crystal & symmetry & system & theory & remark & result \\
\hline
Al2 As1 Ga4 Sb5 & C2 & (1 0 0) surface plane, 6.4 Å film & r2SCAN+D3(BJ)-ATM & - & ionization potential (IP) 5.03 eV \\
Cu2 P3 Zr2 & P-1 & neutral Cu-site vacancy (V_Cu) (6-fold site), 28-atom cell & DFT-LDA & - & density of states N(E) averaged over approximately EF ± 0.4 eV 0.363 states/eV per atom \\
I10 Ru1 Y6 & P-1 & neutral Y-site vacancy (V_Y) (site 2 of 3), 34-atom cell & r2SCAN meta-GGA & - & total magnetization of the cell 3 μB; maximum spin magnetic moment on a single atom 0.218 μB \\
TiMoReS6 & - & neutral Mo-on-S antisite (next to 2 Mo and 1 Ti) in a sheet, 27-atom cell & TASK & doubtful & work function Φ 4.87 eV \\